A nanosheet of SnAs2Se2Te2 was studied in DFT (r2SCAN) (remark: doubtful), where its EA equals 4.30 eV. Within PBE0@PBE, a sheet of InGaO2 (remark: doubtful) is found to have an EA of 4.93 eV. Within DFT (r2SCAN), a nanosheet of Sn2ZrS6 is found to have an EA of 5.89 eV. A nanosheet of ordered AlSe0.5S0.5 was studied in HSE06@PBE (remark: doubtful), where its EA equals 3.72 eV. Within HSEsol, a nanosheet of Sb2Te3 (diantimony tritelluride) (in-plane εxx = εyy = -3%) is found to have an EA of 3.88 eV. Within RPBE, a nanosheet of PtZrTiS6 (in-plane εxx = εyy = +1.5%) is found to have an EA of 5.20 eV. Within HSE03, a nanosheet of ordered W0.5Mo0.5S2 is found to have an EA of 3.89 eV. Within DFT-PBE, a sheet of Mo3Se5S (-0.75% biaxial strain in its plane) (remark: doubtful) is found to have an EA of 3.93 eV. A nanosheet of MoTe2 (molybdenum(IV) telluride) (in-plane εxx = εyy = +3%) was studied in PW91, where its EA equals 4.24 eV. A sheet of WTe2 was studied in DFT-PBE, where its EA equals 3.70 eV. Within PW91, a nanosheet of PTeAsSe2 (remark: doubtful) is found to have an EA of 4.39 eV. Within PBE0@PBE, a sheet of WMoS3Se (+1.6% uniaxial strain in its plane, at right angles to a shortest lattice vector, other dimensions held) (remark: doubtful) is found to have an EA of 3.72 eV. A nanosheet of HfS2 (hafnium(IV) sulfide) was studied in DFT (LDA), where its EA equals 5.40 eV. A nanosheet of SnSe (stannous selenide) (in-plane εxx = εyy = +1.5%) was studied in DFT-PBE, where its EA equals 3.48 eV. Within DFT-PBEsol, a nanosheet of NbReS4 (in-plane εxx = εyy = +1.6%) is found to have an EA of 4.82 eV. Within HSE06@PBE, a nanosheet of MoSe2 (molybdenum(IV) selenide) (in-plane εxx = εyy = +1%) is found to have an EA of 3.47 eV.